Computed values

crystal; symmetry; case; functional; remark; result
Ta-Ag compound Ta3Ag2; Fmmm; -; PBEsol; -; cell volume per atom 17.2 Å³ per atom
cesium rubidium tin fluoride (CsRbSn2F6); Pm; constrained to the CsRbGe2F6 lattice; PBEsol; -; "mean NN distance 2.207 Å; ⟨d_NN⟩ (Sn site, 3-fold coordination) 2.040 Å"
nickel indium arsenide (NiInAs); P4/nmm; -; r2SCAN; -; cell volume per atom 17.5 Å³ per atom
Hf3VCN2; I4mm; -; r2SCAN; -; mean density of states in a window of roughly ±0.2 eV centred on E_F 0.476 states/eV per atom
Mg-Mo-Rh compound MgMoRh2; P4/mmm; -; HSE06; doubtful: it includes the strain energy of another functional's geometry; formation enthalpy -0.40 eV/atom
cadmium tin diarsenide; P-4m2; -1.2% equibiaxial strain in (001); mBEEF; -; cell volume per atom 28.2 Å³ per atom
strontium lead oxide (SrPbO2); Pmc2_1; -; HSE06; -; hole conductivity effective mass (directional harmonic mean) 0.382 mₑ
scandium aluminum nitride (Sc2AlN3); P-3m1; -; PET-OMAD-S (machine-learned potential); -; cell volume per atom 10.2 Å³ per atom
Ba-Cu-Sn compound BaCu2Sn; R-3m; constrained to the BaAu2Sn lattice; r2SCAN; -; (ρλ)_c 68.91 10⁻¹⁶ Ω m²
antiperovskite Sc3AlC; Pm-3m; -; r2SCAN; -; cell volume per atom 18.3 Å³ per atom
lithium titanium rhodium germanide (LiTiRhGe); F-43m; -; PBEsol; doubtful: two programs disagree under PBEsol; "mean κ_lat (T = 300 K) 20.35 W/(m·K); κ_l,avg (300 K, no isotope scattering) 21.57 W/(m·K)"
Hf2SiO; P6_3/mmc; +1.5% biaxial strain in (0001), no Poisson relaxation; PBEsol; -; calculated E_g 0.00 eV